r2SCAN+rVV10 run on single Al adatom on a pseudomorphic Al monolayer on Cu(111) (remark: the adatom is metastable, as it's lower once it enters or rearranges the surface; the adatom is partly embedded, or the surface buckles under it; the added element's arrangement is assumed) finished: distance to the nearest Al atom (at its lowest site) = 2.55 Å, height above the clean surface's outermost atom (at its lowest site) = 2.48 Å, magnitude of its Hirshfeld spin moment (at its lowest site) = 0.00 μB